Simulation summary

Ag2CuSiS2Se2 (C2, #5) was studied in DFT (PBEsol), where its volume equals 21.0 Å³/atom.
PtNb2Te6 (C2/m, #12) (pressurized to 2 GPa) was studied in r2SCAN+rVV10, where its density of states within about 0.2 eV of the Fermi level equals 0.245 states/eV per atom.
Within HSE06 hybrid DFT, Pb4Cd2Se3Te3 (Cm, #8) (pressurized to 4.5 GPa) is found to have a longest distance from Cd to its first shell of neighbours of 3.051 Å and a change in volume of -7.455 %.
HfZrMo4O16 (C2, #5) was studied in DFT (PBEsol) (remark: doubtful), where its hole mass (harmonic mean over directions) equals 2.040 m_e.
Within HSE06 hybrid DFT, GeSi2 (P-3m1, #164) is found to have a volume of 20.9 Å³/atom.
Within r2SCAN meta-GGA, ordered Al0.75Ga0.25N (Pm-3m, #221) is found to have a density of 5.025 g/cm³, a mean distance to the nearest neighbour of 2.044 Å, a lattice constant a of 4.088 Å and a mean distance from the Ga site to its 6 nearest neighbours of 2.044 Å.
Ni2Ag4Cu3Sn3 (P3m1, #156) was studied in r2SCAN meta-GGA, where its theoretical band gap equals 0.00 eV.
Co5Zn3 (Cmmm) was studied in DFT (PBEsol), where its volume equals 11.3 Å³/atom.
C4H4I2HgN2 (C2/c, #15) was studied in HSE06+D3(BJ), where its theoretical band gap equals 2.84 eV.
SrCu3 (R-3m, #166) was studied in DFT-LDA, where its density of states within about 0.2 eV of the Fermi level equals 0.393 states/eV per atom and its mean Fermi velocity equals 6.503 10⁵ m/s.
KBaAs (P-62m, #189) was studied in r2SCAN meta-GGA, where its shear modulus (Hill average) equals 14.31 GPa, its Young's modulus (Hill average) equals 36.57 GPa, its elastic constant C11 equals 44.86 GPa, its elastic constant C12 equals 21.38 GPa and its elastic constant C13 equals 15.02 GPa.
Ta6W5Nb (Immm) (-1.5% biaxial strain in the (001) plane, other dimensions held) was studied in DFT (PBEsol), where its theoretical band gap equals 0.00 eV.
Within GFN1-xTB (tight binding), wurtzite GeC is found to have a theoretical smallest direct gap of 2.983 eV.
Within DFT (PBEsol), Ag2ZnSiSe2Te2 (C2, #5) is found to have a lowest optical phonon at the zone centre (negative if imaginary) of 35.92 cm⁻¹.
SnGe4SiN8 (Pm, #6) (+5.4% [100]/[010] shear strain) was studied in DFT (PBEsol), where its theoretical smallest direct gap equals 1.895 eV.
Within MACE-MPA-0 (machine-learned potential), CdZn4Se3Te2 (Cm) is found to have a lowest optical phonon at the zone centre (negative if imaginary) of 34.90 cm⁻¹.